Simulation summary

At the HSE06 on r2SCAN+rVV10 geometries level, a slab model of the orthorhombic Pca21 HfO₂ (001) surface (free-standing, 6 cation layers) (polar axis c, with 1 HCl taken up on each face per 26 Å² cell, faces named by its polarization as cut) (remark: not checked against measurements) shows a total energy of the corresponding bulk phase relative to the bulk m-phase (P21/c) of 72.4 meV per cation.